Simulation summary

With r2SCAN meta-GGA, we obtain for trigonal AgPd7Pt4 (space group P-3m1, No. 164) (remark: metallic, and in good metals electrons carry most of the heat) a Pugh's ratio B/G of 3.42, a speed of sound (longitudinal) of 4.32 km s⁻¹, a shear-wave speed c_s of 1.98 km s⁻¹, a v_m of 2.23 km s⁻¹, a Debye characteristic temperature of 268 K and a minimum lattice thermal conductivity κ_min of 0.75 W/mK.

With r2SCAN meta-GGA, we obtain for Zr4CoCuP2 (space group Pm) (remark: metallic, and in good metals electrons carry most of the heat) a Pugh's ratio B/G of 1.66, a speed of sound (longitudinal) of 6.36 km s⁻¹, a shear-wave speed c_s of 3.68 km s⁻¹, a v_m of 4.08 km s⁻¹, a Debye characteristic temperature of 474 K and a minimum lattice thermal conductivity κ_min of 1.2 W/mK.

Calculations on tetragonal AlRu4Sc5 (space group P4/mmm, No. 123) with r2SCAN meta-GGA (remark: metallic, and in good metals electrons carry most of the heat) yield a Pugh's ratio B/G of 2.26, a speed of sound (longitudinal) of 5.66 km s⁻¹, a shear-wave speed c_s of 2.98 km s⁻¹, a v_m of 3.33 km s⁻¹, a Debye characteristic temperature of 386 K and a minimum lattice thermal conductivity κ_min of 0.98 W/mK.

With r2SCAN meta-GGA, we obtain for SrAgP (space group P63/mmc) a Pugh's ratio B/G of 1.56, a speed of sound (longitudinal) of 4.62 km s⁻¹, a shear-wave speed c_s of 2.71 km s⁻¹, a v_m of 3.01 km s⁻¹, a Debye characteristic temperature of 313 K and a minimum lattice thermal conductivity κ_min of 0.68 W/mK.